crystal, symmetry, functional, remark, heat of formation [eV/atom]
trigonal ordered Hg0.5Zn0.5Te, "P3m1, #156", PBE, -, -0.28
TiSn3S7Se, Cm, r2SCAN+D3(BJ), -, -0.77
monoclinic Nb1 Pd1 S6 Ta1, "Cm, #8", PBEsol, doubtful: it includes the strain energy of another functional's geometry, -0.94
Ge2SbInS5, P3m1, rVV10, -, -0.46